tetragonal BaThTa₄Si₄C₂ (P4/mmm) by r2SCAN -> net moment 0.00 μB per atom
monoclinic Co₂₄OsPt₂₃ (Cm) by r2SCAN -> net moment 1.20 μB per atom
Ta3VN4 (P-6m2) by r2SCAN -> net moment 0.00 μB per atom
PbHf2O5 (P-1) by r2SCAN -> net moment 0.00 μB per atom
tetragonal Pd₅AuPb₂ (P4/mmm) by r2SCAN -> net moment 0.00 μB per atom
trigonal bismuth sulfoiodide (BiSI) (P-3m1) by r2SCAN+rVV10 -> net moment 0.00 μB per atom
monoclinic Zr₂Nb₃Si₄ (P2₁/c) by r2SCAN -> net moment 0.00 μB per atom
triclinic EuMg₃(BF₄)₈ (P-1) by r2SCAN+rVV10 (remark: the magnetic order is undecided) -> net moment 0.16 μB per atom
monoclinic silica (SiO₂) (C2/m) by BEEF-vdW -> net moment 0.00 μB per atom
tetragonal Sc₂CoIn₈ (P4/mmm) by r2SCAN -> net moment 0.00 μB per atom
CsTiW3Si8N16 (P-6m2) by r2SCAN -> net moment 0.00 μB per atom
monoclinic Cu₁₂Zn₆SnSi₅Te₁₂S₁₂ (C2) by r2SCANh -> net moment 0.00 μB per atom
In2ThSe3 (C2/m) by r2SCAN+rVV10 -> net moment 0.00 μB per atom
hexagonal Y₂Zr₇N₁₀ (P6₃/mmc) by r2SCAN -> net moment 0.00 μB per atom
orthorhombic HgCd₂SeS₂ (Cmc2₁) by r2SCAN+rVV10 -> net moment 0.00 μB per atom
triclinic MoO₃·H₂O (P-1) by r2SCAN -> net moment 0.00 μB per atom
antifluorite rubidium oxide (Fm-3m) by HSE06+D3 -> net moment 0.00 μB per atom
monoclinic Rb₃BaSrTaO₆ (C2) by r2SCAN -> net moment 0.00 μB per atom
Ba2Ru2Cu4P5 (P4/mmm) by r2SCAN -> net moment 0.00 μB per atom
tetragonal Li₅InAs₂Te (I-4m2) by r2SCANh -> net moment 0.00 μB per atom
rhombohedral LaAl₃C₃ (R3m) by r2SCAN -> net moment 0.00 μB per atom
trigonal Cu₁₄In₆Ga₇IrO₂₈ (P-3) by r2SCANh -> net moment 0.00 μB per atom
Re5CN2 (P63/mmc) by r2SCAN -> net moment 0.00 μB per atom
DyFeSi (P4/nmm) by r2SCAN (remark: 4f moments left out) -> net moment 0.00 μB per atom [experimental value: saturation moment per atom = 1.73 μB (PbFCl type)]
tetragonal CdSb₂O₄ (P4₂/mbc) by r2SCAN -> net moment 0.00 μB per atom
rhombohedral Ti₂BO (R-3m) by r2SCAN -> net moment 0.00 μB per atom
monoclinic CrTeO₆ (P2₁) by r2SCAN+rVV10 -> net moment 0.00 μB per atom
tetragonal Ti₂CuHg (P4mm) by r2SCAN -> net moment 0.03 μB per atom
Mg8Zn8Sn7Ge9AsN31 (P1) by HSEsol -> net moment 0.00 μB per atom
trigonal Hf₄AsTe₇ (P3m1) by r2SCAN -> net moment 0.00 μB per atom
tetragonal KHf₂N₃ (I4/mmm) by r2SCAN -> net moment 0.00 μB per atom
triclinic Sr₂Ca₃V₃O₁₃ (P1) by r2SCAN+rVV10 -> net moment 0.00 μB per atom